Calculated properties

According to transition-state theory on r²SCAN+rVV10 with rev-vdW-DF2's prefactor, a Sn adatom on bare RuAl(110) (remark: this method missed its lab check on barriers; the program warned about an electronic state; the slab's magnetism may be an artefact) has a rate per path of hopping in the easiest direction (25 °C) of 0.23 s⁻¹, a rate per path of hopping in the easiest direction (100 °C) of 110 s⁻¹, a rate per path of hopping in the easiest direction (250 °C) of 110000 s⁻¹ and a rate per path of hopping in the easiest direction (400 °C) of 5.5e+06 s⁻¹. At the binary-encounter-Bethe (BEB) theory on G0W0 levels//ωB97X-D3(BJ) level, gaseous BaH (name: barium monohydride) (remark: not checked against measurements; too low, as an outer core shell is left out) shows a total electron-impact ionization cross section at 8 eV of 3.21 Å², a total electron-impact ionization cross section at 10 eV of 5.22 Å², a total electron-impact ionization cross section at 12 eV of 6.64 Å², a total electron-impact ionization cross section at 15 eV of 7.95 Å², a total electron-impact ionization cross section at 20 eV of 8.92 Å² and a total electron-impact ionization cross section at 30 eV of 9.11 Å². At the B3LYP-D4/C-PCM with 12 explicit outer waters level, the [Sn(C$_3$H$_2$O$_4$)(OH)]⁻ anion in water (trigonal pyramidal, singlet, ligand bound by 2 carboxyl O; ligand, in any protonation state: malonate) shows a mean bond length from Sn to the ligand's carboxyl O of 2.220 Å, a mean bond length from Sn to hydroxide of 2.093 Å, a number of hydrogen bonds donated to the outer waters of 1 and a number of hydrogen bonds accepted from the outer waters of 7. At the rev-vdW-DF2 level, the reaction N2H4* → NH2NH* + H* on Ru(0001) precovered with 2.9 CH2CHCH2 per nm² (1.02 nm² cell) (remark: this method missed its lab check on clean surfaces' barriers) shows an activation barrier from the adsorbed reactant of 0.73 eV, a reverse activation barrier from the separately adsorbed products of 1.59 eV and an energy of the transition state less that on the clean surface, both relative to the gas of 0.47 eV.